Computed values

With PBEsol, we obtain for orthorhombic In5As3S2O in Pmm2, #25 (remark: doubtful: the cell and its end members may not have kept one structure) a mixing energy relative to In5As3S3 and In5As3O3 in the Pmm2 structure of -8.499 meV per atom.